PBEsol predicts that Nb2TiVO8 (space group Imm2) has a mean density of states in a window of roughly ±0.4 eV centred on E_F of 0.456 states/eV per atom, a spin polarization near the Fermi level of 49.63 % and a maximum local spin moment of 1.545 μB.

r2SCAN predicts that La6RuNi4Al3Sn (space group P-6m2) has a cell length a of 9.596 Å and a length of lattice vector c of 4.269 Å.

BLYP predicts that intermetallic LaRhPdIn2 (100) (space group P4/nmm, No. 129) (9.1 Å thick film) has an electron work function of 3.46 eV.

OFR2 gives Ta replacing Pt (TaPt) in PtTe (platinum telluride) (space group R-3m, No. 166) (1 out of 14) a mean density of states in a window of roughly ±0.4 eV centred on E_F of 0.467 states/eV per atom.

PBEsol predicts that Zr8N2O (010) (space group C2/m, No. 12) (3.8 Å thick film) has an electron work function of 3.25 eV.

r2SCAN gives In replacing Si (InSi) (site 5 of 6) in Si3Ge2Sn (space group Pm, No. 6) (1 out of 12) a cell length a of 6.991 Å, a b-axis length of 4.071 Å, a length of lattice vector c of 10.03 Å, a ⟨d⟩ from the doped site to its 4 NNs of 2.555 Å and a change in cell volume per atom of 2.357 %.

PBEsol gives a neutral Sn-site vacancy (VSn) in intermetallic Ca3PtGa3Sn2 (space group P31m, No. 157) (27-atom host supercell) a mean density of states in a window of roughly ±0.4 eV centred on E_F of 0.363 states/eV per atom.

LDA predicts that the (110) surface of Ti4MoIr5 (space group P4/mmm) (8.1 Å film) has a calculated E_g of 0.00 eV.

r2SCAN gives TaNbAl2F10 (tantalum niobium aluminum fluoride) (space group C2/m, No. 12) a mean nearest-neighbour (NN) distance of niobium for a coordination number of 6 of 2.209 Å and a mean nearest-neighbour (NN) distance of tantalum for a coordination number of 6 of 2.193 Å.

HSE06 predicts that a slab model of the (001) surface of intermetallic Cu2Al (ca. 11 Å thick, outermost aluminum exchanged for indium) has an electron work function of 4.17 eV.

WC predicts that Pd3Sb2S2 (space group I213, No. 199) has a mean density of states in a window of roughly ±0.4 eV centred on E_F of 0.287 states/eV per atom.

LDA predicts that a (11-20) film of BaAlSnH (about 11 Å thick (on the ordered crystal's own axes)) has a conduction band minimum below the vacuum level of 3.76 eV.

PBEsol predicts that a neutral Sc-on-Ag antisite defect (ScAg) in intermetallic ScPtAg (space group P4/nmm, No. 129) (24-atom host supercell) has a mean density of states in a window of roughly ±0.4 eV centred on E_F of 0.555 states/eV per atom.

PBEsol predicts that a (11-20) slab of CsKCd2P2 (cesium potassium cadmium phosphide) (space group P-3m1, No. 164) (4.4 Å thick film) has a surface energy per unit area of 0.39 J/m^2.

HSE06 gives Ta4ZnGaC2 (tantalum zinc gallium carbide) (space group P-6m2, No. 187) a mean density of states in a window of roughly ±0.4 eV centred on E_F of 0.302 states/eV per atom.

r2SCAN+rVV10+SOC predicts that a sheet of RuI3 (space group R-3) (1 layer) has an ionisation energy of 5.44 eV.

WC predicts that Ca replacing Ba (CaBa) (site 1 of 2) in Ba2ZnO3 (barium zinc oxide) (space group C2/c, No. 15) (1 out of 8) has a calculated widest band gap in the vicinity of the Fermi level of 2.787 eV and a calculated gap between the highest occupied and lowest unoccupied levels of 2.787 eV.

PET-OMat-S (machine-learned potential) gives a neutral Cu-on-Au antisite (site 1 of 3) in Sr2Au4CuSi3 (space group P-4m2) (30-atom cell, from the pure elements) a defect formation enthalpy ΔH_f of 0.46 eV.

r2SCAN gives RbKMg2Bi2 (space group P4mm) a cell length a of 4.932 Å, a length of lattice vector c of 8.599 Å, a calculated density of 4.693 g/cc, an average nearest-neighbor distance of 3.236 Å and a mean nearest-neighbour (NN) distance of bismuth for a coordination number of 4 of 2.996 Å.

r2SCAN predicts that a (110) slab of InMnI3 (indium manganese iodide) (space group C2/m, No. 12) (8.5 Å thick film) (remark: not the ground state; doubtful: it includes the strain energy of another functional's geometry) has a surface energy per unit area of 0.08 J/m^2.

PBEsol gives intermetallic Ca2Cu2Sn (space group C2/c, No. 15) a mean density of states in a window of roughly ±0.2 eV centred on E_F of 0.344 states/eV per atom.

HSE06 predicts that the (10-10) surface of YbAuIn (space group P-62m) (20.2 Å film) has an electron work function of 3.19 eV.

r2SCAN predicts that Y2Ru3CoSi4 (yttrium ruthenium cobalt silicide) (space group P-4m2, No. 115) has a mean density of states in a window of roughly ±0.4 eV centred on E_F of 0.455 states/eV per atom.

mBEEF gives a neutral Sc-site vacancy (VSc) in ordered Sc0.4Al0.6N (space group Imm2, No. 44) (vs. pure elements, 50 atoms/cell) (remark: doubtful: it includes the strain energy of another functional's geometry) a defect formation enthalpy ΔH_f of 8.58 eV.